Relaxed structures from a DFT study of these cases:
- a Si vacancy with added 3 H near the interface of SiO2 on the polar faces of 4H-SiC
- a Si vacancy near the interface of SiO2 on the polar faces of 4H-SiC

They can include metastable forms and reference structures, such as a clean host or a free molecule. Learned potentials proposed many of the starting structures, and made any amorphous part.

A periodic cell (C91H11O63Si119, charge +5), relaxed in r2SCAN:
284
Lattice="11.0972 0 0 -0.4268 11.089 0 -0.8096 0.6209 25.9901" pbc="T T T"
C 4.046 4.617 0.491
C 4.915 1.622 0.632
C 3.137 7.6 0.562
C 10.84 0.091 0.735
C 7.948 1.017 0.716
C 1.876 2.363 0.743
C 0.957 5.279 0.703
C 6.141 6.844 0.667
C 8.265 9.005 0.68
C 2.304 10.541 0.733
C 10.003 3.027 0.758
C 7.021 3.869 0.756
C 9.171 6.043 0.789
C 0.168 8.267 0.779
C 5.289 9.797 0.759
Si 2.739 5.838 1.141
Si 3.612 2.884 1.218
Si 7.019 10.299 1.246
Si 6.583 2.156 1.323
Si 5.728 5.113 1.268
Si 7.837 7.302 1.324
Si 4.853 8.064 1.286
Si 1.881 8.798 1.307
Si 4.019 11.025 1.335
Si 1.448 0.642 1.353
Si 0.593 3.557 1.358
Si 8.726 4.294 1.366
Si -0.238 6.569 1.414
Si 9.971 9.479 1.352
Si 9.622 1.342 1.471
C 2.746 5.827 3.108
C 1.464 0.65 3.244
C 6.591 2.132 3.22
C 3.616 2.883 3.153
C 0.615 3.592 3.247
C 8.733 4.335 3.249
C 5.727 5.093 3.18
C 7.872 7.297 3.217
C 4.87 8.05 3.188
C 1.902 8.784 3.209
C 9.997 9.501 3.243
C 7.03 10.29 3.177
C 4.031 11.018 3.224
C 9.6 1.369 3.315
C -0.226 6.552 3.274
Si 6.168 0.411 3.833
Si 3.182 1.163 3.828
Si 5.309 3.37 3.817
Si 2.337 4.111 3.796
Si 7.436 5.574 3.829
Si 4.446 6.322 3.794
Si 1.495 7.055 3.824
Si 6.587 8.549 3.803
Si 3.604 9.287 3.831
Si 0.619 10.008 3.85
Si 0.208 1.878 3.894
Si 8.296 2.612 3.864
Si 10.443 4.825 3.868
Si 9.579 7.785 3.862
Si 8.725 10.732 3.871
C 6.177 0.402 5.746
C 3.19 1.161 5.747
C 5.32 3.365 5.74
C 2.346 4.113 5.729
C 7.45 5.575 5.743
C 4.463 6.323 5.72
C 1.5 7.056 5.741
C 6.599 8.542 5.726
C 3.616 9.285 5.744
C 0.206 1.883 5.787
C 8.303 2.613 5.763
C 10.448 4.831 5.766
C 9.593 7.787 5.764
C 0.631 10.013 5.764
C 8.733 10.739 5.77
Si 8.736 4.339 6.348
Si 5.739 5.093 6.34
Si -0.206 6.559 6.349
Si 7.877 7.305 6.338
Si 4.892 8.047 6.336
Si 1.491 0.655 6.371
Si 9.587 1.381 6.36
Si 6.593 2.124 6.352
Si 3.617 2.882 6.358
Si 0.646 3.613 6.361
Si 2.772 5.83 6.359
Si 1.919 8.781 6.36
Si 10.02 9.514 6.364
Si 7.024 10.258 6.357
Si 4.041 11.011 6.35
C 1.496 0.663 8.287
C 9.592 1.38 8.268
C 6.596 2.119 8.273
C 3.625 2.883 8.287
C 0.657 3.617 8.272
C 8.747 4.332 8.256
C 5.75 5.097 8.261
C 2.784 5.834 8.29
C -0.192 6.562 8.259
C 7.891 7.304 8.258
C 4.906 8.05 8.26
C 1.928 8.784 8.28
C 10.028 9.518 8.277
C 7.029 10.258 8.279
C 4.043 11.011 8.271
Si 10.054 3.099 8.844
Si 7.021 3.851 8.838
Si 9.194 6.066 8.813
Si 7.885 0.894 8.874
Si 4.886 1.642 8.895
Si 1.926 2.393 8.908
Si 4.056 4.602 8.907
Si 1.086 5.333 8.899
Si 6.18 6.821 8.86
Si 3.214 7.558 8.901
Si 0.221 8.287 8.872
Si 8.317 9.029 8.864
Si 5.314 9.775 8.87
Si 2.343 10.514 8.886
Si -0.64 11.249 8.865
C 7.022 3.842 10.741
C 9.209 6.048 10.71
C 7.886 0.885 10.836
C 10.07 3.079 10.756
C 1.107 5.334 10.847
C 6.204 6.834 10.817
C 0.224 8.286 10.787
C 8.318 9.018 10.819
C 5.305 9.793 10.792
C 2.335 10.524 10.803
C -0.633 11.246 10.786
C 4.872 1.645 10.855
C 1.931 2.409 10.853
C 4.08 4.616 10.857
C 3.243 7.577 10.855
Si 8.76 4.302 11.203
Si 7.936 7.258 11.254
Si 1.494 0.677 11.401
Si 9.622 1.367 11.356
Si 6.583 2.132 11.364
Si 5.802 5.103 11.403
Si -0.193 6.554 11.364
Si 1.928 8.802 11.402
Si 10.047 9.527 11.362
Si 6.99 10.234 11.391
Si 4.018 11.002 11.441
Si 3.624 2.914 11.495
Si 0.639 3.62 11.465
Si 2.823 5.86 11.477
Si 4.955 8.1 11.452
C 8.771 4.222 13.037
O 8.147 7.043 13.039
C 1.473 0.689 13.285
C 5.91 5.17 13.329
C -0.226 6.546 13.279
C 1.915 8.812 13.3
C 10.01 9.523 13.264
C 6.922 10.143 13.327
C 9.601 1.33 13.432
C 6.577 2.125 13.37
C 2.887 5.929 13.427
C 3.998 11.006 13.399
Si 8.314 2.574 13.534
C 3.634 2.962 13.504
C 0.599 3.641 13.467
C 5.163 8.221 13.52
Si 9.629 7.788 13.741
Si 7.716 5.476 13.835
Si 10.297 4.864 13.923
Si 1.475 7.102 13.913
Si 0.635 10.048 13.897
Si 8.678 10.681 13.929
Si 6.096 0.414 13.984
Si 3.16 1.189 13.969
Si 0.232 1.877 14.015
Si 5.394 3.47 14.004
Si 4.686 6.42 14.021
C 6.396 8.948 14.037
Si 3.566 9.288 14.042
Si 2.305 4.238 14.077
O 9.01 7.858 15.226
C 8.95 5.194 15.33
H 1.238 7.204 15.356
O 8.407 10.351 15.532
O 6.07 0.373 15.605
O 2.946 1.057 15.6
O 5.66 3.71 15.632
O 0.67 10.206 15.553
O 0.358 1.634 15.703
H 8.632 4.203 15.697
O 1.967 4.542 15.676
O 4.961 6.287 15.671
Si 7.783 8.838 15.655
O 3.346 8.984 15.671
Si 1.532 0.552 16.221
H 9.089 5.841 16.187
Si 5.246 4.949 16.6
Si 2.396 5.161 17.111
O 2.458 6.798 17.128
Si 2.975 8.316 17.099
Si 6.254 0.762 17.156
O 7.624 1.663 17.221
H -0.572 1.846 17.172
H 5.118 7.571 17.158
O 7.574 8.377 17.171
O 3.881 4.589 17.367
O 4.993 1.609 17.691
O 4.595 8.176 17.729
O 1.643 0.499 17.819
O 6.216 5.404 17.802
O 5.994 10.453 17.985
O 10.145 1.839 18.095
O 2.195 9.236 18.132
O 1.503 4.612 18.328
Si 8.487 2.238 18.443
O 8.551 3.832 18.507
O 8.776 6.489 18.668
Si 8.072 7.942 18.691
H -0.291 2.216 18.775
Si 5.525 9.158 18.824
Si 1.476 10.456 18.986
Si 4.564 2.245 19.137
O 2.991 2.605 19.206
Si 5.818 5.083 19.409
O 6.596 8.104 19.378
O 5.473 3.516 19.458
Si 8.611 5.119 19.533
O 9.007 8.934 19.497
Si 1.897 3.707 19.639
O 0.036 10.18 19.578
O 8.1 1.438 19.751
H 4.736 5.947 19.866
O 4.493 9.523 19.943
O 0.468 2.973 20.04
O 4.986 1.132 20.207
O 7.178 5.267 20.261
O 2.388 10.857 20.257
O 9.794 4.843 20.572
Si 9.964 9.685 20.574
Si 3.945 10.832 20.736
O 2.435 4.587 20.881
O 9.119 10.906 21.215
Si 8.605 1.127 21.288
Si -0.536 3.578 21.257
O 9.523 2.421 21.625
O 1.005 6.62 21.675
O -0.503 8.782 21.735
O 7.293 0.954 22.194
Si 1.643 5.219 22.178
O 4.508 10.689 22.219
O 0.423 4.133 22.425
Si 0.108 7.581 22.636
O 9.928 6.715 23.148
Si 5.598 11.535 23.11
O 2.488 5.523 23.506
O 5.191 1.582 23.833
O 1.08 8.02 23.859
O 8.834 4.42 24.068
O 4.044 3.691 24.182
O 3.897 8.145 24.212
O 6.65 8.232 24.244
O 2.586 1.578 24.344
O 9.736 1.992 24.263
O 5.057 5.967 24.283
O 2.399 10.123 24.304
O 8.693 10.346 24.295
O 6.151 10.639 24.301
O -0.015 11.196 24.297
Si 9.565 5.845 24.457
Si 3.656 5.168 24.6
Si 4.029 2.208 24.745
Si 2.397 8.551 24.681
Si 5.291 7.495 24.783
Si 7.307 9.64 24.818
Si 1.482 11.304 24.88
Si 9.62 11.594 24.859
Si 8.788 3.086 25.022
O 7.436 2.105 25.309
O -0.102 5.693 25.258
O 8.521 6.734 25.332
H 0.99 2.997 25.637
H 6.247 4.48 25.65
H -0.664 8.838 25.673
H 4.442 10.435 25.657

A periodic cell (C91H11O63Si119, charge +4, net moment 1 μB), relaxed in HSE06:
284
Lattice="11.0972 0 0 -0.4268 11.089 0 -0.8096 0.6209 25.9901" pbc="T T T"
C 4.044 4.615 0.506
C 3.131 7.6 0.581
C 7.951 1.024 0.737
C 4.92 1.62 0.651
C 0.954 5.28 0.721
C 6.134 6.845 0.689
C 8.259 9.011 0.7
C 10.839 0.094 0.763
C 1.877 2.362 0.768
C 10.004 3.029 0.789
C 7.021 3.872 0.779
C 9.169 6.047 0.803
C 0.165 8.269 0.804
C 5.291 9.799 0.778
C 2.304 10.542 0.759
Si 3.615 2.882 1.237
Si 2.735 5.834 1.161
Si 6.587 2.158 1.349
Si 5.725 5.112 1.286
Si 7.837 7.3 1.339
Si 4.85 8.065 1.306
Si 1.879 8.798 1.33
Si 7.021 10.306 1.27
Si 1.449 0.643 1.38
Si 0.596 3.559 1.382
Si 8.727 4.299 1.388
Si -0.239 6.565 1.434
Si 9.969 9.48 1.373
Si 4.022 11.025 1.357
Si 9.623 1.344 1.498
C 2.747 5.827 3.122
C 6.591 2.133 3.241
C 3.618 2.883 3.168
C 5.725 5.093 3.195
C 7.87 7.298 3.23
C 4.868 8.052 3.204
C 1.902 8.785 3.227
C 7.03 10.292 3.195
C 4.032 11.019 3.242
C 1.465 0.649 3.264
C 9.6 1.369 3.338
C 0.617 3.592 3.267
C 8.733 4.337 3.267
C -0.226 6.552 3.292
C 9.996 9.502 3.261
Si 3.183 1.163 3.845
Si 5.309 3.37 3.835
Si 2.339 4.111 3.812
Si 7.436 5.575 3.843
Si 4.446 6.322 3.809
Si 1.496 7.053 3.839
Si 6.587 8.55 3.817
Si 3.604 9.287 3.848
Si 6.169 0.411 3.851
Si 0.209 1.878 3.913
Si 8.296 2.613 3.881
Si 10.443 4.825 3.884
Si 9.578 7.783 3.876
Si 0.618 10.006 3.867
Si 8.724 10.731 3.889
C 2.349 4.112 5.738
C 4.463 6.324 5.729
C 1.502 7.055 5.75
C 6.599 8.542 5.735
C 6.178 0.4 5.757
C 3.192 1.159 5.758
C 0.208 1.881 5.8
C 8.303 2.612 5.774
C 5.32 3.365 5.75
C 10.45 4.83 5.776
C 7.451 5.575 5.751
C 9.593 7.786 5.772
C 3.617 9.285 5.755
C 0.632 10.011 5.775
C 8.732 10.737 5.782
Si 5.74 5.094 6.349
Si 7.877 7.304 6.347
Si 4.894 8.047 6.349
Si 1.493 0.653 6.382
Si 9.588 1.379 6.37
Si 6.593 2.123 6.364
Si 3.619 2.881 6.37
Si 0.648 3.612 6.37
Si 8.736 4.338 6.356
Si 2.775 5.829 6.37
Si -0.205 6.558 6.356
Si 1.921 8.78 6.371
Si 10.021 9.512 6.375
Si 7.024 10.256 6.372
Si 4.043 11.009 6.365
C 1.498 0.66 8.291
C 9.593 1.376 8.27
C 6.596 2.116 8.277
C 3.626 2.881 8.29
C 0.66 3.615 8.273
C 8.749 4.329 8.256
C 5.751 5.097 8.262
C 2.786 5.833 8.293
C -0.189 6.56 8.257
C 7.892 7.302 8.256
C 4.908 8.048 8.265
C 1.931 8.782 8.283
C 10.029 9.515 8.28
C 7.03 10.256 8.286
C 4.046 11.008 8.278
Si 10.056 3.095 8.844
Si 7.021 3.849 8.837
Si 9.196 6.065 8.809
Si 7.886 0.891 8.885
Si 4.886 1.638 8.903
Si 1.927 2.391 8.912
Si 4.058 4.6 8.911
Si 1.088 5.331 8.901
Si 6.182 6.821 8.869
Si 3.219 7.558 8.912
Si 0.224 8.285 8.873
Si 8.317 9.026 8.872
Si 5.317 9.771 8.889
Si 2.346 10.511 8.893
Si -0.639 11.245 8.869
C 10.075 3.074 10.747
C 7.022 3.84 10.73
C 9.214 6.043 10.695
C 7.888 0.885 10.832
C 1.932 2.406 10.848
C 1.109 5.33 10.839
C 6.207 6.832 10.809
C 0.227 8.283 10.779
C 8.319 9.011 10.81
C 5.311 9.786 10.801
C 2.338 10.522 10.8
C -0.632 11.242 10.78
C 4.872 1.642 10.851
C 4.082 4.613 10.85
C 3.248 7.575 10.853
Si 8.763 4.299 11.183
Si 7.94 7.253 11.244
Si 1.494 0.672 11.396
Si 9.623 1.364 11.353
Si 6.582 2.131 11.361
Si 5.806 5.104 11.394
Si -0.192 6.552 11.355
Si 1.931 8.799 11.4
Si 10.046 9.52 11.354
Si 7 10.23 11.418
Si 3.625 2.911 11.493
Si 0.64 3.617 11.459
Si 2.824 5.859 11.469
Si 4.963 8.093 11.487
Si 4.023 10.995 11.451
C 8.774 4.218 13.012
O 8.163 7.019 13.009
C 10.004 9.52 13.247
C 1.467 0.687 13.275
C 5.912 5.172 13.313
C -0.226 6.544 13.261
C 1.908 8.814 13.29
C 6.916 10.196 13.323
C 9.6 1.332 13.409
C 6.568 2.141 13.351
C 2.884 5.924 13.406
C 3.994 11.009 13.394
Si 8.306 2.571 13.494
C 3.63 2.963 13.49
C 0.597 3.639 13.454
C 5.119 8.217 13.51
Si 9.62 7.784 13.727
Si 7.719 5.474 13.803
Si 10.296 4.863 13.895
Si 1.475 7.102 13.889
Si 0.626 10.041 13.876
Si 8.66 10.678 13.896
Si 6.118 0.407 13.954
Si 3.16 1.183 13.956
Si 0.224 1.874 13.996
Si 5.395 3.477 13.978
Si 4.684 6.431 13.985
Si 3.581 9.269 14.02
Si 2.304 4.239 14.054
C 6.412 8.941 14.08
O 8.998 7.847 15.205
C 8.951 5.186 15.292
H 1.243 7.189 15.333
O 0.657 10.203 15.531
O 8.414 10.338 15.497
O 6.057 0.43 15.58
O 2.925 1.065 15.586
O 5.647 3.72 15.607
O 4.953 6.291 15.642
Si 7.746 8.835 15.585
O 0.341 1.627 15.689
H 8.634 4.194 15.652
O 1.968 4.546 15.656
O 3.322 9 15.661
H 9.089 5.832 16.149
Si 1.518 0.543 16.195
Si 5.238 4.959 16.566
Si 6.243 0.784 17.124
H -0.578 1.845 17.113
Si 2.396 5.174 17.084
O 2.45 6.807 17.108
H 5.108 7.612 17.101
Si 2.965 8.324 17.075
O 7.565 8.386 17.125
O 7.617 1.674 17.215
O 3.879 4.608 17.348
O 4.996 1.633 17.686
O 4.59 8.19 17.701
O 1.627 0.475 17.796
O 6.211 5.39 17.774
O 10.143 1.864 18.039
O 5.979 10.473 17.951
O 2.183 9.22 18.128
O 1.509 4.631 18.308
Si 8.491 2.245 18.421
O 8.549 3.836 18.495
O 8.768 6.49 18.642
Si 8.076 7.953 18.634
H -0.292 2.229 18.707
Si 5.53 9.173 18.782
Si 1.474 10.446 18.968
Si 4.554 2.262 19.124
O 2.98 2.617 19.192
O 6.609 8.131 19.339
Si 5.806 5.097 19.376
O 5.445 3.538 19.467
Si 8.598 5.127 19.512
O 9.03 8.918 19.455
Si 1.893 3.725 19.618
O 0.049 10.174 19.597
O 8.134 1.447 19.736
H 4.735 5.978 19.83
O 4.517 9.537 19.92
O 0.463 2.999 20.01
O 4.975 1.15 20.193
O 7.165 5.279 20.231
O 2.401 10.853 20.227
O 9.763 4.83 20.566
Si 9.96 9.662 20.558
Si 3.955 10.839 20.709
O 2.43 4.6 20.864
Si -0.538 3.575 21.234
O 9.1 10.874 21.196
Si 8.618 1.117 21.272
O 9.557 2.393 21.62
O 1.007 6.617 21.691
O -0.523 8.755 21.728
O 7.3 0.961 22.175
Si 1.645 5.212 22.173
O 4.517 10.704 22.194
O 0.423 4.129 22.399
Si 0.105 7.575 22.647
Si 5.606 11.541 23.094
O 9.937 6.707 23.178
O 2.492 5.487 23.504
O 5.194 1.576 23.834
O 1.082 8.023 23.862
O 8.834 4.42 24.106
O 4.068 3.688 24.21
O 3.888 8.148 24.237
O 9.725 1.993 24.293
O 5.046 5.975 24.3
O 6.639 8.239 24.276
O 2.385 10.123 24.328
O 8.696 10.349 24.331
O 6.163 10.644 24.28
O -0.016 11.217 24.328
O 2.599 1.576 24.37
Si 9.568 5.843 24.49
Si 3.655 5.161 24.614
Si 2.388 8.554 24.703
Si 4.044 2.203 24.763
Si 5.28 7.5 24.809
Si 7.301 9.649 24.837
Si 1.482 11.31 24.908
Si 9.618 11.6 24.891
Si 8.786 3.086 25.058
O 7.436 2.111 25.349
O -0.104 5.686 25.291
O 8.525 6.731 25.357
H 0.991 2.991 25.663
H 6.246 4.481 25.675
H -0.666 8.843 25.699
H 4.449 10.438 25.676

A periodic cell (C91H11O63Si119, charge +3), relaxed in HSE06:
284
Lattice="11.0972 0 0 -0.4268 11.089 0 -0.8096 0.6209 25.9901" pbc="T T T"
C 4.042 4.611 0.507
C 4.92 1.615 0.65
C 3.127 7.595 0.58
C 7.949 1.02 0.738
C 0.952 5.276 0.723
C 6.131 6.84 0.689
C 8.257 9.007 0.699
C 10.838 0.089 0.765
C 1.876 2.357 0.769
C 10.003 3.024 0.79
C 7.019 3.867 0.781
C 9.166 6.043 0.804
C 0.163 8.265 0.805
C 5.289 9.794 0.777
C 2.303 10.537 0.76
Si 3.614 2.876 1.24
Si 2.732 5.829 1.165
Si 5.723 5.107 1.29
Si 7.834 7.296 1.341
Si 4.847 8.06 1.307
Si 1.876 8.793 1.333
Si 7.018 10.301 1.274
Si 1.447 0.638 1.384
Si 6.585 2.153 1.353
Si 0.595 3.554 1.386
Si 8.725 4.294 1.392
Si -0.242 6.56 1.437
Si 9.966 9.475 1.376
Si 4.021 11.02 1.359
Si 9.621 1.339 1.502
C 2.746 5.821 3.123
C 6.589 2.128 3.242
C 3.616 2.877 3.169
C 5.723 5.088 3.196
C 7.868 7.293 3.23
C 4.866 8.046 3.203
C 1.9 8.779 3.227
C 7.028 10.287 3.195
C 4.03 11.013 3.242
C 1.464 0.644 3.266
C 9.599 1.363 3.338
C 0.615 3.586 3.267
C 8.732 4.331 3.268
C -0.228 6.546 3.293
C 9.994 9.497 3.261
Si 5.307 3.365 3.84
Si 2.338 4.105 3.817
Si 7.434 5.569 3.847
Si 4.444 6.317 3.814
Si 1.494 7.048 3.844
Si 6.585 8.544 3.822
Si 6.168 0.405 3.857
Si 3.182 1.157 3.851
Si 0.208 1.873 3.918
Si 8.295 2.607 3.886
Si 10.442 4.819 3.889
Si 9.576 7.778 3.88
Si 3.603 9.282 3.853
Si 0.617 10 3.872
Si 8.722 10.726 3.895
C 2.348 4.106 5.739
C 7.449 5.568 5.75
C 4.462 6.318 5.73
C 6.598 8.536 5.735
C 6.176 0.394 5.758
C 3.191 1.153 5.76
C 0.206 1.875 5.801
C 8.302 2.605 5.775
C 5.319 3.359 5.751
C 10.448 4.824 5.776
C 1.501 7.049 5.75
C 9.592 7.78 5.772
C 3.616 9.279 5.756
C 0.63 10.005 5.776
C 8.731 10.731 5.783
Si 1.491 0.647 6.39
Si 9.586 1.372 6.378
Si 6.592 2.116 6.371
Si 3.618 2.874 6.378
Si 0.647 3.606 6.377
Si 8.735 4.332 6.362
Si 5.739 5.088 6.356
Si 2.773 5.823 6.378
Si -0.206 6.552 6.362
Si 7.876 7.298 6.353
Si 4.893 8.041 6.358
Si 1.919 8.774 6.378
Si 10.019 9.505 6.383
Si 7.022 10.25 6.381
Si 4.042 11.002 6.374
C 1.496 0.653 8.293
C 9.592 1.369 8.271
C 6.595 2.109 8.275
C 3.625 2.873 8.292
C 0.658 3.608 8.275
C 8.748 4.322 8.255
C 5.75 5.09 8.262
C 2.785 5.826 8.294
C -0.19 6.554 8.256
C 7.891 7.295 8.251
C 4.908 8.041 8.266
C 1.93 8.775 8.283
C 10.028 9.508 8.28
C 7.029 10.249 8.287
C 4.046 10.999 8.281
Si 7.019 3.841 8.844
Si 9.194 6.058 8.815
Si 7.884 0.884 8.895
Si 4.886 1.63 8.913
Si 1.926 2.384 8.92
Si 10.055 3.088 8.852
Si 4.058 4.594 8.919
Si 1.085 5.325 8.909
Si 6.184 6.814 8.878
Si 3.218 7.552 8.922
Si 0.223 8.279 8.881
Si 8.316 9.017 8.882
Si 5.319 9.761 8.905
Si 2.346 10.504 8.903
Si -0.641 11.238 8.878
C 10.073 3.067 10.749
C 7.021 3.832 10.729
C 9.214 6.035 10.693
C 7.887 0.881 10.828
C 1.105 5.325 10.841
C 6.212 6.823 10.806
C 0.226 8.276 10.78
C 8.32 8.999 10.806
C 5.316 9.773 10.808
C 2.339 10.514 10.803
C -0.634 11.234 10.783
C 4.871 1.633 10.852
C 1.93 2.399 10.85
C 4.082 4.607 10.851
C 3.246 7.569 10.853
Si 8.761 4.292 11.19
Si 7.941 7.245 11.256
Si 1.493 0.663 11.404
Si 9.618 1.355 11.366
Si 6.581 2.123 11.375
Si 5.808 5.099 11.4
Si -0.197 6.547 11.366
Si 1.929 8.791 11.412
Si 10.042 9.51 11.365
Si 7.009 10.224 11.443
Si 3.626 2.903 11.499
Si 0.637 3.612 11.466
Si 2.822 5.854 11.473
Si 4.965 8.076 11.516
Si 4.028 10.983 11.464
C 8.77 4.211 13.014
O 8.175 6.995 13
C 9.999 9.512 13.249
C 1.464 0.682 13.281
C 6.558 2.141 13.347
C 5.91 5.165 13.313
C -0.235 6.544 13.27
C 1.9 8.812 13.296
C 6.917 10.221 13.313
C 9.597 1.33 13.406
C 2.874 5.915 13.402
C 3.991 11 13.393
Si 8.294 2.564 13.495
C 3.628 2.956 13.489
C 0.594 3.635 13.458
C 5.098 8.207 13.503
Si 7.713 5.473 13.802
Si 9.601 7.785 13.754
Si 10.289 4.861 13.895
Si 1.47 7.1 13.889
Si 0.616 10.03 13.878
Si 8.64 10.668 13.887
Si 6.13 0.367 13.956
Si 3.166 1.171 13.957
Si 0.217 1.868 13.994
Si 5.397 3.472 13.974
Si 4.682 6.438 13.963
Si 3.601 9.253 14.017
Si 2.304 4.235 14.052
C 6.359 8.975 14.152
O 8.985 7.847 15.227
C 8.945 5.176 15.292
H 1.247 7.175 15.336
Si 7.656 8.831 15.511
O 0.652 10.2 15.535
O 8.399 10.328 15.483
O 6.027 0.538 15.573
O 2.922 1.068 15.589
O 5.638 3.721 15.606
H 8.629 4.183 15.649
O 4.941 6.292 15.63
O 0.335 1.625 15.693
O 1.982 4.543 15.661
O 3.304 9.009 15.66
H 9.08 5.827 16.146
Si 1.517 0.539 16.189
Si 5.239 4.968 16.554
H 5.14 7.698 17.026
Si 6.247 0.827 17.111
H -0.571 1.836 17.066
Si 2.408 5.182 17.082
O 2.459 6.814 17.121
Si 2.976 8.331 17.07
O 7.51 8.38 17.089
O 7.624 1.716 17.206
O 3.889 4.62 17.362
O 5.011 1.673 17.711
O 4.614 8.214 17.675
O 1.63 0.475 17.794
O 6.226 5.379 17.762
O 5.995 10.518 17.937
O 10.15 1.875 18.001
O 2.196 9.218 18.138
O 1.517 4.641 18.309
Si 8.509 2.269 18.404
O 8.578 3.858 18.494
O 8.778 6.514 18.627
Si 8.077 7.978 18.574
H -0.279 2.227 18.659
Si 5.559 9.2 18.745
Si 1.491 10.451 18.964
Si 4.562 2.29 19.144
O 2.983 2.625 19.208
O 6.636 8.172 19.336
Si 5.813 5.125 19.362
O 9.053 8.946 19.384
O 5.429 3.576 19.511
Si 8.607 5.155 19.499
Si 1.897 3.739 19.617
O 0.077 10.186 19.619
O 8.151 1.472 19.724
H 4.756 6.029 19.805
O 4.543 9.563 19.887
O 0.466 3.016 20.011
O 4.986 1.18 20.218
O 7.174 5.304 20.218
O 2.423 10.865 20.219
Si 9.954 9.663 20.525
O 9.762 4.849 20.57
Si 3.978 10.85 20.692
O 2.43 4.612 20.869
Si -0.539 3.589 21.226
O 9.093 10.873 21.174
Si 8.625 1.126 21.255
O 9.566 2.398 21.621
O 1.005 6.626 21.693
O -0.558 8.742 21.707
O 7.31 0.968 22.167
Si 1.641 5.219 22.173
O 4.535 10.696 22.181
O 0.417 4.14 22.4
Si 0.09 7.582 22.637
Si 5.613 11.543 23.08
O 9.932 6.706 23.18
O 2.486 5.49 23.509
O 5.193 1.572 23.825
O 1.067 8.037 23.853
O 8.832 4.417 24.109
O 4.064 3.685 24.21
O 3.878 8.14 24.236
O 9.724 1.988 24.296
O 5.042 5.972 24.302
O 6.63 8.24 24.277
O 2.386 10.121 24.331
O 8.699 10.342 24.334
O 6.17 10.65 24.273
O -0.016 11.215 24.329
O 2.599 1.572 24.371
Si 9.566 5.841 24.491
Si 3.651 5.158 24.616
Si 2.378 8.55 24.7
Si 4.047 2.198 24.761
Si 5.274 7.497 24.811
Si 7.299 9.648 24.837
Si 1.482 11.307 24.911
Si 9.617 11.596 24.893
Si 8.785 3.082 25.06
O -0.107 5.685 25.292
O 7.433 2.11 25.35
O 8.521 6.727 25.357
H 0.989 2.985 25.664
H 6.244 4.476 25.676
H -0.668 8.838 25.7
H 4.448 10.434 25.675
